DFT results

r2SCAN run on ZrV2N(001) slab (space group No. 129) finished: NH3 adsorption energy ΔE_ads in the molecular state from r2SCAN = -0.69 eV
r2SCAN run on Sc4Sb3(100) slab (space group No. 220) finished: NH3 adsorption energy ΔE_ads in the molecular state from r2SCAN = -1.35 eV
r2SCAN run on Li5MgPb3(0001) slab (space group No. 156) finished: NH3 adsorption energy ΔE_ads in the molecular state from r2SCAN = -0.69 eV
r2SCAN run on MnCo2Ga4 (space group R-3m), (01-15) surface finished: NH3 adsorption energy ΔE_ads in the molecular state from r2SCAN = -0.82 eV
r2SCAN run on SrMnO3 (space group Pm-3m), (211) surface finished: NH3 adsorption energy ΔE_ads in the molecular state from r2SCAN = -0.80 eV
r2SCAN run on Zr2CuSb3 (space group P-4m2), (001) surface finished: NH3 adsorption energy ΔE_ads in the molecular state from r2SCAN = -0.67 eV
r2SCAN run on NdCoC2(010) slab (space group No. 9) finished: NH3 adsorption energy ΔE_ads in the molecular state from r2SCAN = -0.82 eV
r2SCAN run on Ti7MoN8(100) slab (space group No. 225) finished: NH3 adsorption energy ΔE_ads in the molecular state from r2SCAN = -1.00 eV
r2SCAN run on MnGa4(110) slab (space group No. 229) finished: NH3 adsorption energy ΔE_ads in the molecular state from r2SCAN = -0.53 eV
r2SCAN run on La3Tl (space group Pm-3m), (111) surface finished: NH3 adsorption energy ΔE_ads in the molecular state from r2SCAN = -0.74 eV
r2SCAN run on NaSc3Te4(100) slab (space group No. 139) finished: NH3 adsorption energy ΔE_ads in the molecular state from r2SCAN = -1.06 eV
r2SCAN run on ScIn2(131) slab (space group No. 65) finished: NH3 adsorption energy ΔE_ads in the molecular state from r2SCAN = -1.05 eV
r2SCAN run on bcc Ba(110) slab finished: NH3 adsorption energy ΔE_ads in the molecular state from r2SCAN = -0.52 eV
r2SCAN run on Sc5S7 (space group C2/m), (31-1) surface finished: NH3 adsorption energy ΔE_ads in the molecular state from r2SCAN = -1.17 eV
r2SCAN run on ZrP (space group Fm-3m), (100) surface finished: NH3 adsorption energy ΔE_ads in the molecular state from r2SCAN = -0.88 eV
r2SCAN run on Sc4SbS3(10-11) slab (space group No. 194) finished: NH3 adsorption energy ΔE_ads in the molecular state from r2SCAN = -1.28 eV
r2SCAN run on La4AuGe3(111) slab (space group No. 25) finished: NH3 adsorption energy ΔE_ads in the molecular state from r2SCAN = -0.84 eV
r2SCAN run on LiSc3Te4 (space group I4/mmm), (100) surface finished: NH3 adsorption energy ΔE_ads in the molecular state from r2SCAN = -1.03 eV
r2SCAN run on SrCu (space group Pm-3m), (110) surface finished: NH3 adsorption energy ΔE_ads in the molecular state from r2SCAN = -0.71 eV
r2SCAN run on TiNb4C4 (space group I4/m), (001) surface finished: NH3 adsorption energy ΔE_ads in the molecular state from r2SCAN = -0.96 eV
r2SCAN run on AgCuGa2O4(11-20) slab (space group No. 187) finished: NH3 adsorption energy ΔE_ads in the molecular state from r2SCAN = -1.16 eV
r2SCAN run on Dy3Cu4Sn4(011) slab (space group No. 71) finished: NH3 adsorption energy ΔE_ads in the molecular state from r2SCAN = -1.20 eV
r2SCAN run on ZrInAl (space group I41/amd), (001) surface finished: NH3 adsorption energy ΔE_ads in the molecular state from r2SCAN = -1.02 eV
r2SCAN run on Ti8C5(01-12) slab (space group No. 166) finished: NH3 adsorption energy ΔE_ads in the molecular state from r2SCAN = -0.95 eV